Calculated properties

Calculations on F on O's site in amorphous Si4O5N2 (mean over sites) with HSE06 (remark: this method missed its lab check in oxides; a learned potential made the glass; HSE06 spreads holes too much in silica; only 3 of 6 sites gave a value) yield a vertical transition level (0 → +1) relative to the valence band maximum of 0.40 eV and a 0 → +1 charge transition level below the conduction band bottom, atoms fixed in the relaxed structure of charge state 0 of 4.96 eV.

Calculations on amorphous Ta84Al10Nb6 oxide with r²SCAN (remark: a learned potential made the glass) yield a dielectric constant κ (static) of 17.940.

Calculations on Hᵢ in amorphous SnO₂ (site average at EF = Ev, μ from the H₂ molecule) with HSE06 (remark: this method failed its lab check; a learned potential made the glass; only 1 of 6 sites gave a value; the carrier often lies away from the defect) yield a defect formation energy E_f in the -1 charge state of 2.30 eV.

Calculations on amorphous SiC₈.₀₉₁ (mass density 3.020 g cm⁻³) with r2SCAN+rVV10 (remark: a learned potential made the glass; this method failed its lab check; its conductivities tend to be low) yield a thermal conductivity (Allen-Feldman, 300 K) of 1.66 W m⁻¹ K⁻¹ and a coefficient of thermal diffusivity at 300 K of 0.791 mm²/s.

With r2SCAN+rVV10, we obtain for amorphous In41Sn32Zn27 oxide (remark: a learned potential made the glass; this method failed its lab check; its conductivities tend to be low) a thermal conductivity (Allen-Feldman, 300 K) of 0.789 W m⁻¹ K⁻¹ and a coefficient of thermal diffusivity at 300 K of 0.312 mm²/s.

Calculations on amorphous Sb10Te75Se15 with r2SCAN+rVV10 (remark: a learned potential made the glass; this method failed its lab check; its conductivities tend to be low) yield a thermal conductivity (Allen-Feldman, 600 K) of 0.149 W m⁻¹ K⁻¹.

With r2SCAN+rVV10, we obtain for a-Zn0.62W0.2Ge0.18O1.58 (remark: a learned potential made the glass) a mean Born effective charge (BEC) on germanium atoms of 3.40 e, a mean Born effective charge (BEC) on oxygen atoms of -1.93 e, a mean Born effective charge (BEC) on tungsten atoms of 5.21 e and a mean Born effective charge (BEC) on zinc atoms of 2.25 e.

With r2SCAN+rVV10, we obtain for amorphous arsenic-tellurium (46 at.% As and 54 at.% Te) (remark: a learned potential made the glass; this method failed its lab check; its conductivities tend to be low) a thermal conductivity (Allen-Feldman, 100 K) of 0.123 W m⁻¹ K⁻¹, a thermal conductivity (Allen-Feldman, 150 K) of 0.128 W m⁻¹ K⁻¹, a thermal conductivity (Allen-Feldman, 200 K) of 0.130 W m⁻¹ K⁻¹, a thermal conductivity (Allen-Feldman, 250 K) of 0.131 W m⁻¹ K⁻¹, a thermal conductivity (Allen-Feldman, 400 K) of 0.132 W m⁻¹ K⁻¹ and a thermal conductivity (Allen-Feldman, 500 K) of 0.132 W m⁻¹ K⁻¹.

With r2SCAN+rVV10, we obtain for amorphous Si₃₅.₃Ba₅.₃O₂₆.₈N₃₂.₇ (remark: a learned potential made the glass) a mean Born effective charge (BEC) on barium atoms of 2.71 e, a mean Born effective charge (BEC) on nitrogen atoms of -2.26 e, a mean Born effective charge (BEC) on oxygen atoms of -1.93 e and a mean Born effective charge (BEC) on silicon atoms of 3.15 e.

With r2SCAN+rVV10, we obtain for amorphous Zr₁₆.₇Te₁₆.₇O₆₆.₇ (remark: a learned potential made the glass) a specific mass of 5.34 g/cc.

Calculations on amorphous Si₂₂.₈Mg₁₅.₈O₆₁.₄ with r2SCAN+rVV10 (remark: a learned potential made the glass; this method failed its lab check; its conductivities tend to be low) yield a thermal conductivity (Allen-Feldman, 600 K) of 1.21 W m⁻¹ K⁻¹.

Calculations on amorphous Al71B29 oxide with r2SCAN+rVV10 (remark: a learned potential made the glass) yield a dielectric constant (electronic part) of 2.70 and a static dielectric constant κ of 7.34.

With r2SCAN+rVV10, we obtain for amorphous Si₂₃.₃P₆.₈K₄.₁O₆₅.₈ (remark: a learned potential made the glass) a phonon heat capacity Cv(500 K) in the harmonic approximation of 0.945 J/(g K) and a phonon heat capacity Cv(600 K) in the harmonic approximation of 1.01 J/(g K).

With r2SCAN+rVV10, we obtain for amorphous Si₁₈.₅La₁₂.₃B₅.₄O₆₃.₇ (remark: a learned potential made the glass; this method failed its lab check; its conductivities tend to be low) a thermal conductivity (Allen-Feldman, 100 K) of 0.350 W m⁻¹ K⁻¹, a thermal conductivity (Allen-Feldman, 150 K) of 0.457 W m⁻¹ K⁻¹, a thermal conductivity (Allen-Feldman, 200 K) of 0.529 W m⁻¹ K⁻¹, a thermal conductivity (Allen-Feldman, 250 K) of 0.580 W m⁻¹ K⁻¹, a thermal conductivity (Allen-Feldman, 400 K) of 0.670 W m⁻¹ K⁻¹ and a thermal conductivity (Allen-Feldman, 500 K) of 0.703 W m⁻¹ K⁻¹.

Calculations on amorphous Si₂₁.₄La₁₄.₃O₆₄.₃ with r2SCAN+rVV10 (remark: a learned potential made the glass) yield a mean Born effective charge (BEC) on lanthanum atoms of 4.01 e, a mean Born effective charge (BEC) on oxygen atoms of -1.96 e and a mean Born effective charge (BEC) on silicon atoms of 3.22 e.

With r2SCAN+rVV10, we obtain for amorphous gallium-arsenic-tellurium (17 at.% Ga, 50 at.% As and 33 at.% Te) (remark: a learned potential made the glass; its conductivities tend to be high) a 300 K min. thermal conductivity (Cahill-Pohl) of 0.31 W m⁻¹ K⁻¹, a high-temperature limit of the Cahill-Pohl minimum thermal conductivity of 0.32 W m⁻¹ K⁻¹, a longitudinal sound velocity of 2.57 km s⁻¹ and a transverse sound velocity vt of 1.42 km s⁻¹.